Q: What does HSE06 give for Mg substituting for Hf complexed with an O monovacancy in hafnia (HfO2) in Pca21 (charge -1, spin 1/2, on the O site with 3 Hf at a mean 2.10 Å, about C1 symmetry, nucleus: Mg with 6 O at 2.10 to 2.47 Å, part of the defect, 3.95 Å from the atom with the most spin) (remark: the electron may be partly the host's own; the isotropic part lacks core polarization)?
A: The ²⁵Mg HFC principal component A_ii (smallest in magnitude) is -12.2 MHz, the ²⁵Mg A-tensor eigenvalue ranked second by absolute value is -12.2 MHz and the largest-magnitude principal value of the ²⁵Mg hyperfine tensor is -14.9 MHz.

Q: What does HSE06 give for Li on Mg's site next to Na on Mg's site in MgO in Fm-3m (charge -1, spin 1/2, about Cs symmetry, nucleus: Mg with 6 O at 2.03 to 2.14 Å, 2.03 Å from the atom with the most spin) (remark: HSE06, which gave the structure, may spread the hole too far; the isotropic part lacks core polarization)?
A: The ²⁵Mg HFC principal component A_ii (smallest in magnitude) is 3.12 MHz, the ²⁵Mg A-tensor eigenvalue ranked second by absolute value is 4.52 MHz and the largest-magnitude principal value of the ²⁵Mg hyperfine tensor is 4.57 MHz.